DFT results

TaAgCu4 [F-43m]; HSE06; ΔEf 0.17 eV atom⁻¹
Mg4AgCu [I422]; r2SCAN; ΔEf -0.10 eV atom⁻¹
ZnNi4AlP [P4/mmm]; PBEsol; ΔEf -0.47 eV atom⁻¹
TiZnB [P-3m1]; LDA (remark: doubtful: it includes the strain energy of another functional's geometry); ΔEf -0.58 eV atom⁻¹
Zr3B4 [Immm]; r2SCAN+D3(BJ)-ATM; ΔEf -0.90 eV atom⁻¹
TaNb2C3 [P-6m2]; WC (remark: doubtful: it includes the strain energy of another functional's geometry); ΔEf -0.27 eV atom⁻¹
CsKAuAs [Ama2]; r2SCAN; ΔEf -0.60 eV atom⁻¹
AgMg2BO4 [I-42m]; rVV10 (remark: doubtful: it includes the strain energy of another functional's geometry); ΔEf -2.26 eV atom⁻¹
Ge2Bi2Se5 [R3m]; rev-vdW-DF2; ΔEf -0.30 eV atom⁻¹
BAl6Sb6As [R3m]; LDA (remark: doubtful: it includes the strain energy of another functional's geometry); ΔEf -0.02 eV atom⁻¹
MgYScCo2 [I-4m2]; mBEEF (remark: doubtful: it includes the strain energy of another functional's geometry); ΔEf -0.02 eV atom⁻¹
MnCo2Ga3 [P4/mmm]; HSE06 (remark: doubtful); ΔEf -0.14 eV atom⁻¹
Ba2SrCa [Cmmm]; OFR2 (remark: doubtful: it includes the strain energy of another functional's geometry); ΔEf 0.03 eV atom⁻¹
YSeF [Pnma]; PBEsol; ΔEf -2.89 eV atom⁻¹
TiPd2Zn [I4/mmm]; WC (remark: doubtful: it includes the strain energy of another functional's geometry); ΔEf -0.64 eV atom⁻¹
Sc2HfZn [P4/mmm]; RPA@r2SCAN; ΔEf -0.16 eV atom⁻¹
ordered Mg0.75Zn0.25S0.5Te0.5 [R3m]; PET-OMat-S (machine-learned potential); ΔEf -0.99 eV atom⁻¹
Nb4CN3 [Fmm2]; RPA@r2SCAN; ΔEf -1.00 eV atom⁻¹
Ni2AuIn2 [P3m1]; HSE06 (remark: doubtful: it includes the strain energy of another functional's geometry); ΔEf -0.18 eV atom⁻¹
Ba2TiTaO6 [Fm-3m]; optB88-vdW (remark: doubtful: it includes the strain energy of another functional's geometry); ΔEf -3.42 eV atom⁻¹
SrPtGe2Si [I4mm]; r2SCAN+rVV10; ΔEf -0.68 eV atom⁻¹
GaAl4Sb5 [Cm]; HSE06; ΔEf -0.28 eV atom⁻¹
Pb2Si3 [C2/m]; HSE06 (remark: doubtful: it includes the strain energy of another functional's geometry); ΔEf 0.33 eV atom⁻¹
Ca6Mg2N [Fm-3m]; r2SCAN+D4 (remark: doubtful: it includes the strain energy of another functional's geometry); ΔEf -0.35 eV atom⁻¹
CsRbTeF6 [P3]; PBEsol; ΔEf -2.50 eV atom⁻¹
In6BiSbTe4 [C2/m]; SevenNet-l3i5 (machine-learned potential); ΔEf -0.19 eV atom⁻¹
SrNaN [I4mm]; WC; ΔEf 0.01 eV atom⁻¹
CuSbS4 [C2/c]; HSE06+D3(BJ); ΔEf 0.00 eV atom⁻¹
MgTi2Ir [Fm-3m]; AM05+SOC; ΔEf -0.32 eV atom⁻¹
NbAg2Au2 [Cm]; PET-OMat-S (machine-learned potential); ΔEf 0.07 eV atom⁻¹
BaSrAsBr [R3m]; PBEsol; ΔEf -1.63 eV atom⁻¹
ScPtZn [I4mm]; TM; ΔEf -0.79 eV atom⁻¹